Computed values

| formula | symmetry | system | method | remark | result |
|---|---|---|---|---|---|
| amorphous InGaZnO₄ generated with a cooling rate of 3 K/ps | - | Zn atom (bonded to 4 O at 1.91 to 2.14 Å), sample 7, generated by quenching, no defect introduced | r2SCAN with semicore states | such values missed their lab check; a learned potential made the glass | quadrupole coupling C_Q of ⁶⁷Zn -21.5 MHz |
| CCHCHCHCHC(ads) on Mo(110) | - | - | rev-vdW-DF2 | - | net Bader charge on the adsorbate -2.21 e; work function change on adsorption (one adsorbate per 1.12 nm²) -0.40 eV; highest harmonic wavenumber of the adsorbate 3060 cm-1 |
| the Si vacancy on Si-terminated C40 TaSi2(10-11) | - | top atoms shifted to the lowest form found in the cut's own cell | RPBE | not checked against measurements; its lowest form is 2 × Si vacancy plus Si adatom | effective formation energy (against the bulk, stoichiometric crystal at 300 °C) 0.39 eV |
| amorphous SiO₂ with 4.1 OH per 100 Å² of surface | - | reaction [C4H9O3P]H* + MoCl5 → [C4H9O3P]MoCl4* + HCl at a full inhibitor layer of butylphosphonic acid (bound by BuPO3H2 + OH* → PC4H10O3* + H2O; 3.4 per nm²), less one molecule per cell,, in-plane cell area 1.45 nm², pressure of the gas 10 Pa | transition-state theory on rev-vdW-DF2//r2SCAN+rVV10 | not checked against measurements; no saddle was found; one patch of a glass that a learned potential made; the products lie above the transition state; the slab has a lower form; with estimated vibrations | log10 of the reaction probability per collision (400 °C) -1.0 |
| Cl–Fe pair (neutral atoms, isolated) | - | lowest state found, referenced to the free atoms | scalar-relativistic ωB97M-V | not checked against measurements | interaction energy (1.8 Å apart) -2.481 eV |
| gas-phase reaction B(OiPr)3 + HF → BF(OiPr)2 + iPrOH | - | - | transition-state theory on CCSD(T)//PBE0-D3(BJ) | not checked against measurements; the barrier from the reactants' complex may be much higher | log10 of the rate per molecule in s⁻¹ under 100 Pa of the co-reactant (200 °C) -5.5; log10 of the rate per molecule in s⁻¹ under 100 Pa of the co-reactant (300 °C) -4.1; log10 of the rate per molecule in s⁻¹ under 100 Pa of the co-reactant (400 °C) -3.0 |
| Ni substituting for Al at the coincidence interface of NiAl(110) with bcc Ta(110) | - | most stable site, one antisite atom per 0.70 nm², matched at 2:3 surface cells, rotated by 0°, Ta strained by 0.1% and 0.1% | r²SCAN | an idealized interface, with no sites tried inside the Ta | shortest Ni-Ni distance from the antisite atom 2.46 Å; shortest Ni-Ta distance from the antisite atom 2.55 Å; shortest Ni-Al distance from the antisite atom 2.80 Å; Bader charge of the Ni antisite atom -0.42 e; Hirshfeld magnetic moment of the Ni antisite atom 0.00 μB; Voronoi volume of the Ni antisite atom 13.0 Å³ |
| organosilicate glass (SiCOH) with one methyl group to each Si (modelled as Si22C22O33H66) | - | one CO2 molecule, at one cell's lowest site, centred 2.34 Å from the nearest atom of the undisturbed glass, closest contact O to H 2.45 Å, at rest | r2SCAN+rVV10 | the glass is a bond-switching model | Bader charge of the molecule -0.03 e; longest bond length in the molecule 1.170 Å; largest displacement of an atom of the glass 0.53 Å; strain energy of the glass 0.05 eV |
| gaseous VI2⁺ | - | triplet, cation of: vanadium diiodide | r2SCAN-D4//ωB97X-D3(BJ) | the singlet is spin-contaminated, so the true gap is probably about twice this | electronic energy of the singlet relative to the triplet 0.51 eV |
| cubic copper | Fm3̄m | Si_Cu-B_i pair, 108-atom host supercell | PBEsol on rescaled r2SCAN geometries | not checked against measurements; the lone B has another site of nearly the same energy; may not be converged with the k-mesh | binding energy (of the most stable configuration found, positive if they attract) 0.009 eV |
| amorphous In-Ga-Zn oxide (In:Ga:Zn = 2:2:1) | - | In atom (bonded to 6 O; to 5 O without the defect; 2.90 Å from the defect) at interstitial H (charge -1; as a hydroxyl; nearest metals Zn at 2.4 Å, Zn at 2.5 Å, In at 2.8 Å, In at 2.9 Å and In at 2.9 Å) | r²SCAN | not checked against measurements; a learned potential made the glass; metals trap two of the electrons, and in HSE06 such forms are almost never as stable as charge +1; includes a lasting rearrangement of the glass; without the cell's charged background, about 0.2 eV higher per unit of positive charge; with the core hole its sign may differ | initial-state In 1s binding-energy shift (relative to its element's mean in the defect-free film) 0.44 eV; initial-state In 1s binding-energy shift (relative to the same atom without the defect) -0.10 eV |
| non-crystalline In-Ga oxide of metal composition In:Ga = 3:1 | - | O atom (bonded to 3 In and 1 Ga; 3.46 Å from the defect) at interstitial H (charge +1; as a hydroxyl; nearest metals In at 2.6 Å, In at 2.7 Å, In at 2.8 Å, In at 2.9 Å and In at 3.0 Å) | r²SCAN | such values missed their lab check; a learned potential made the glass; includes a lasting rearrangement of the glass | quadrupole coupling C_Q of ¹⁷O 1.73 MHz; field-gradient asymmetry η 0.65 |
| rhombohedral lithium metaniobate (112̄0) surface | R3c | LiNbO3-type structure, 15.4 Å slab, relaxed in the 1×1 cell, a corrugated cut whose sides interlock by 0.73 Å, with O outermost on both sides, for the outermost O atom | r²SCAN | a lower structure may be missing | outward displacement from the bulk site -0.02 Å; lateral displacement from the bulk site 0.61 Å; Bader charge -0.94 e; shortest O-Nb distance 1.717 Å |
| polar orthorhombic (Pca21) HfO2 with Y on 6.25% of the cation sites and compensating vacancies on 1.56% of the O sites | - | (001) film at -2% biaxial strain, one quasi-random Hf30Y2O63 cell, single domain, axis 1 the long one and 3 along the polarization as counted from fluorite | r²SCAN | not checked against measurements | elastic constant C11 441 GPa; elastic constant C22 408 GPa; elastic constant C33 428 GPa; elastic constant C23 149 GPa; elastic constant C13 139 GPa; elastic constant C12 194 GPa |
| SiH₃N(CH₃)₂(ads) → SiH₂N(CH₃)₂(ads) + H(ads) on Si-terminated tetragonal MoSi₂(112) | - | - | harmonic transition-state theory on optB88-vdW//rev-vdW-DF2 | the same calculation in rev-vdW-DF2 missed its lab check on barriers; the saddle has no imaginary mode on a rigid slab | log10 of the forward rate constant in s⁻¹ (200 °C) 7.5; log10 of the forward rate constant in s⁻¹ (300 °C) 8.2; log10 of the forward rate constant in s⁻¹ (400 °C) 8.7; log10 of the backward rate constant in s⁻¹ (300 °C, per site at unit coverages) 0.8; log10 of the reaction probability per collision from the gas (300 °C) 0.0 |
| dissociative electron attachment to gas-phase CoS₂ yielding S⁻ and CoS | - | - | B2GP-PLYP-D3(BJ)//ωB97X-D3(BJ) | not checked against measurements; a ground state's spin is unsure | thermochemical threshold energy at 0 K 0.55 eV |